Computed values

Tl2SiTeO6 in P-31c, compare: mixture
functional: PBEsol against the same mixture
energy in PBEsol above the mixture of its competing phases: -18 meV per atom

TaOCl2 (tantalum oxide dichloride) in C2/m
functional: GW (G0W0@HSE06)
computed band gap: 2.70 eV

TiNbGaC in R-3m
functional: r²SCAN
volume: 14.1 Å³/atom

Na2BaMnO4F in I4/mcm
functional: r²SCAN
density: 4.25 g/cm³
energy above competing phases: 10 meV/atom
cohesive energy: 4.61 eV/atom